Calculated properties

We ran PBEsol ΔSCF on r²SCAN+rVV10 geometries on a surface Si atom (bonded to 3 Co and 3 Si, and to C of the adsorbate; 0.1 Å below the adsorbate-free surface's top heavy atom; one of 2 alike) beside intact adsorbed hexafluorobutadiene on pristine CoSi2(111) terminated by a complete Si–Co–Si triple layer (0.91 nm⁻² coverage) (remark: its lab check passed, but had no case like this; at best metastable, as a reacted form is lower) and found that its Si 2p3/2 binding energy (referenced to the Fermi level, calibrated to one measured line) is 99.20 eV and its Si 2p3/2 chemical shift referenced to the substrate's own Si 2p3/2 line is -0.37 eV. We ran optB88-vdW//r²SCAN+rVV10 on the reaction O-H* + Mo(PhEt)2 → O-Mo(PhEt)(PhEt·H)* (Mo(PhEt)2 = bis(ethylbenzene)molybdenum) at a full inhibitor layer of bis(dimethylamino)dimethylsilane (bound by SiMe2(NMe2)2 + H* → SiC4H12N* + C2H7N; 1.8 per nm²) on amorphous Al2O3 with 7.2 OH per nm² (1.11 nm² cell) (remark: not checked against measurements; a spectator ligand has slipped on or left its metal; an unconfirmed saddle; crowded by its periodic images; one patch of a glass that a learned potential made; the slab has a lower form) and found that its ΔE‡ (from the adsorbed state) is 3.15 eV. We ran DFT (LDA) on hexagonal wurtzite Al0.75Sc0.25N with a cation-site Be fraction of 2.08% and an anion-site O fraction of 2.08% (zero stress, one Al35Sc12BeN47O special quasirandom structure (SQS), single-domain) (remark: the same calculation in r2SCAN+rVV10 missed its lab check) and found that its piezoelectric tensor component d33 is 20.0 pm/V, its piezoelectric tensor component d31 is -7.3 pm/V, its piezoelectric tensor component d15 is -2.7 pm/V and its effective piezoelectric coefficient d33,f of a clamped film along c is 11.26 pm/V. When an O atom (bonded to 1 In, 2 Ga and 1 Zn; to 1 In and 2 Ga without the defect; 3.02 Å from the defect) at interstitial H (charge -1; as H on metal; nearest metals Zn at 1.7 Å, In at 1.9 Å, Ga at 2.9 Å, Zn at 3.4 Å and Zn at 3.5 Å) in non-crystalline In–Ga–Zn oxide with [In]:[Ga]:[Zn] = 1:1:2 is calculated with HSE06 on r²SCAN geometries (remark: such values missed their lab check; a learned potential made the glass; usually not the lowest form at this charge), the C_Q (e²qQ/h) of ¹⁷O is 3.48 MHz. When Zn_Si in alpha-quartz silica [P3_221, #154] (N↑ − N↓ equivalent to 1 μB at q = +1 and 0 μB at q = 0, higher-lying local minimum at q = +1) is calculated with DD-r²SCAN (remark: it has rearranged away from the named sites; the same atoms are lower as another defect; one vibration describes it poorly; from an extrapolated curve; such barriers missed their lab check, and real ones can be far lower), the ΔEb for hole capture, q = 0 (classical, from potential energy curves along the configuration coordinate) is 0.41 eV. When Si3Ge (P-4m2) with P on 2.08% of the Si sites (7.5×10²⁰ cm⁻³) (ordered alloy, periodic array of neutral dopants, site beside 4 Si, at the undoped r2SCAN lattice, site symmetry -42m, no spin-orbit coupling) is calculated with LAK on r²SCAN geometries (remark: not checked against measurements; another form is close in energy, and other methods may prefer it; the sampled k-points may miss some valleys), the εF − εc is 0.315 eV. When Pt grown pseudomorphically on Nb(110) is calculated with r²SCAN+rVV10 (remark: this method missed its lab check on wetting), the formation energy per atom of monolayer 1 relative to the unstrained bulk metal (negative = wetting) is -1.09 eV, the film growth energy per atom for monolayer 2, referenced to the relaxed bulk metal is 0.43 eV, the film growth energy per atom for monolayer 3, referenced to the relaxed bulk metal is 0.21 eV, the first-monolayer wetting energy per unit area relative to the bulk metal (negative = wetting) is -2.28 J/m², the −E_ads per atom for the first monolayer, relative to free atoms (positive = bound) is 7.20 eV and the ΔE_bury per atom (first ML beneath one substrate layer) is 0.43 eV. When Pd on Si's site in zinc-blende SiGe [F-43m] (an ordered alloy, in its lowest form at each charge) is calculated with DD-r²SCAN (remark: the same atoms are lower as another defect; the spin is unsure; not checked against measurements), the relaxation volume in charge state 0 is 0.6 Å³, the minimum dE_f/dε over defect orientations for biaxial tensile strain in the (001) plane, charge state 0 is -81 meV/%, the maximum dE_f/dε over defect orientations for biaxial tensile strain in the (001) plane, charge state 0 is 150 meV/%, the rate of change of the formation energy with uniaxial-stress tensile strain along [110], q = 0, lowest value over orientations is -39 meV/% and the strain derivative of the defect formation energy for uniaxial stress along [110] (tensile strain positive), charge state 0, maximum over defect orientations is 72 meV/%. We ran DFT (r2SCAN) on an In atom (bonded to 5 O; to 6 O without the defect; 3.91 Å from the defect) at interstitial H (charge -1; as a hydroxyl; nearest metals In at 2.6 Å, In at 2.7 Å, In at 2.8 Å, In at 2.9 Å and In at 2.9 Å) in amorphous form of In2O3 (remark: not checked against measurements; a learned potential made the glass; it may ionize in a larger cell; metals trap two of the electrons, and in HSE06 such forms are almost never as stable as charge +1; includes a lasting rearrangement of the glass; without the cell's charged background, about 0.2 eV higher per unit of positive charge; with the core hole its sign may differ) and found that its initial-state contribution to the In 1s binding energy shift from the average over In atoms in the defect-free film is 0.07 eV and its initial-state In 1s core-level binding energy shift relative to the same atom in the defect-free structure is 0.00 eV. We ran r²SCAN+rVV10//rev-vdW-DF2 on the iridium adatom on Ir(211) with preadsorbed oxygen at an areal density of 11.0 O atoms/nm² (A = 1.09 nm²) (remark: the same calculation in rev-vdW-DF2 missed its lab check on clean surfaces; the layer rearranges into a higher form than its reference, and a lower one may exist; an adsorbed state may be short-lived; the search may have missed a lower arrangement of the layer) and found that its formation energy with respect to Ir(s) is 1.46 eV and its change in adsorption energy relative to the clean surface (positive = weaker binding) is 0.95 eV. When the formation of Rh(CH2CHCH2)2(N(CH3)2) and SiH3CH2CHCH2 from Rh(CH2CHCH2)3 and SiH3N(CH3)2 by gas-phase ligand exchange is calculated with transition-state theory with Eckart tunneling on PBE0-D3(BJ)//ωB97X-D3(BJ) (remark: not checked against measurements), the log10 k at 100 °C (high-pressure limit, k in cm³ molecule⁻¹ s⁻¹) is -34.9, the log10 k at 200 °C (high-pressure limit, k in cm³ molecule⁻¹ s⁻¹) is -31.2, the log10 k at 300 °C (high-pressure limit, k in cm³ molecule⁻¹ s⁻¹) is -28.8 and the log10 k at 400 °C (high-pressure limit, k in cm³ molecule⁻¹ s⁻¹) is -27.0. We ran LAK on r²SCAN geometries on an O atom (bonded to 2 In and 1 Zn at 1.87 to 2.14 Å) in non-crystalline In–Ga–Zn oxide with [In]:[Ga]:[Zn] = 4:2:3 (quenched sample no. 3, free of defects) (remark: such values missed their lab check; a learned potential made the glass) and found that its C_Q (e²qQ/h) of ¹⁷O is 5.08 MHz.